First-principles data

DFT-r2SCAN run on Ta (Im-3m), I on Ta's site finished: ΔV_rel, 216-site supercell = 4.2 Å3, shortest defect–Ta distance = 2.94 angstrom, net atomic charge of the I defect atom from Bader analysis = -0.92 e
BEEF-vdW on rescaled rev-vdW-DF2 geometries run on F in-diffusion at Si-terminated Mo3Si(110), 1.5 F atoms/nm², from its most stable site on the surface to that up to 2.15 Å deep (remark: not checked against measurements; the saddle leads to a state with a displaced host atom) finished: overall ΔE‡ (no ZPE correction) = 5.51 eV